DFT results

- Ni2HTeO6 [#1]: r2SCAN+U atomic volume 10 Å³ per atom
- sodium vanadium molybdenum oxide (NaVMoO6) [#8]: r2SCAN meta-GGA average partial charge on sodium by Bader partitioning 0.90 e, average partial charge on vanadium by Bader partitioning 2.28 e, average partial charge on molybdenum by Bader partitioning 2.82 e, average partial charge on oxygen by Bader partitioning -1.00 e